DFT results

Within r2SCAN+rVV10, the etch step Cl2(g) → Cl (held as an anion, near the surface but with no covalent bond to it) + Cl (on 1 S) (Cl2 breaking its Cl-Cl bond) on monolayer MoS2 (in-plane supercell area: 1.40 nm2) is found to have a Cl-Cl interatomic distance at the saddle point, a bond the reaction breaks of 3.25 Å and a lower bound on the imaginary-mode wavenumber of the transition state of 89 1/cm.